monoclinic zirconium(IV) oxide, F dopant on an O site next to a H interstitial, charge +1, spin 1/2, on the O site with 3 Zr at a mean 2.09 Å, about C1 symmetry, nucleus: Zr with 6 O at 2.11 to 2.21 Å and 1 F at 2.23 Å, with the most spin; r2SCAN on HSE06 geometries (remark: not checked against measurements; this charge is never the stable one); ⁹¹Zr quadrupole coupling constant C_Q -26.7 MHz
IGZO (space group No. 160), Se dopant on an O site, ordered crystal model, uncharged defect, O site in a 1 Ga/3 Zn coordination shell; r²SCAN; off-center displacement of Se 0.26 angstrom
gallium-doped wurtzite Al₀.₆₇Sc₀.₃₃N (8.33% of cation sites), (0001) film, equibiaxial strain 0%, one SQS realization, cell contents Al₂₈Sc₁₆Ga₄N₄₈; r2SCAN+rVV10 (remark: this method missed its lab check); high-frequency dielectric constant perpendicular to the c axis 5.06; ε_∞ parallel to c 5.30
the gas-phase ion-pair formation e⁻ + B(O)Me → BMe⁺ + O⁻ + e⁻; r2SCAN-D4//ωB97X-D3(BJ) (remark: not checked against measurements); thermodynamic threshold (T = 0 K) 16.31 eV
bare ruthenium(0001), H2 adsorbed on a full inhibitor layer of ethanethiol (bound by EtSH → C2H5S* + ½ H2; 6.3 per nm²), 1.57 nm² supercell; optB88-vdW//r2SCAN+rVV10 (remark: r2SCAN+rVV10 missed its lab check on layers' densities and losses); molecular E_ads, negative for exothermic adsorption -0.07 eV
amorphous In-Ga-Zn-O (In:Ga:Zn = 1:4:1), O atom (bonded to 1 In, 1 Ga and 2 Zn; 3.66 Å from the defect) at interstitial H (charge -1; as H on metal; nearest metals Ga at 1.5 Å, Zn at 1.7 Å, Ga at 2.9 Å, Ga at 3.3 Å and Ga at 3.4 Å); r²SCAN (remark: such values missed their lab check; a learned potential made the glass; usually not the lowest form at this charge); ¹⁷O C_Q -3.03 MHz; electric field gradient asymmetry parameter 0.53
a free-standing (111) film of 2 cation layers cut from polar orthorhombic (Pca21) Hf0.5Zr0.5O2, polar axis c, Hf and Zr in alternate planes, with 1 × (F⁻ added on the positive face and O replaced by F on the negative face) per 45 Å² cell; HSE06 on r2SCAN+rVV10 geometries (remark: this method missed its lab check; the k-mesh can miss a band edge); bulk-referenced ionization potential of the positively polarized surface 8.57 eV; ionization energy (IE) from the bulk VBM at the face with negative polarization charge 7.98 eV
amorphous Si2N2O with 1.7 NH2, 3.4 OH and 3.4 NH per nm², reaction PH2(tBu) → C4H10P* + H* (by P-H scission, with the H going to the surface's N or O, opening one of the surface's Si-N bonds; PH2(tBu) = (tert-butyl)phosphine), 1.18 nm² cell; optB88-vdW//r2SCAN+rVV10 (remark: r2SCAN+rVV10 missed its lab check on barriers; its edge-sharing tetrahedra may be unusually reactive; one patch of a glass that a learned potential made; the slab has a lower form); activation barrier from the adsorbed state 1.86 eV; ΔE‡ relative to the separated reactants 1.22 eV
(213̄1) twin boundary in hcp hafnium; r²SCAN (remark: may depend on the cell's size; the boundary is a wide layer); r_max of interstitial sites (site centre to nearest nucleus) 2.25 angstrom
MeCHO adsorbed on Co(0001), with a full layer of H in fcc hollows, coverage 1.19 per nm², reacted: C2H5O (with H from the surface, on Co); rev-vdW-DF2 (remark: not checked against measurements; other products may be lower); energy change on reactive adsorption of the gas-phase molecule (negative if exothermic) -0.75 eV
an isolated pair of neutral Ne and Sr atoms, lowest electronic state found, the interaction energy over the bare nuclei's repulsion; scalar-relativistic r2SCAN (remark: not checked against measurements); Coulomb screening function at an internuclear distance of 0.2 Å 0.267; Coulomb screening function at an internuclear distance of 0.25 Å 0.211; Coulomb screening function at an internuclear distance of 0.3 Å 0.166; Coulomb screening function at an internuclear distance of 0.35 Å 0.132; Coulomb screening function at an internuclear distance of 0.4 Å 0.106; Coulomb screening function at an internuclear distance of 0.45 Å 0.0877
monoclinic hafnium(IV) oxide, S dopant on an O site, O site, CN = 3 (Hf), d_avg = 2.08 Å, M = 0 μB (q = 0), 1 μB (q = -1); HISS (remark: the host also self-traps holes; such values missed their lab check); vertical emission energy for radiative capture of a hole by the defect in charge state -1 5.35 eV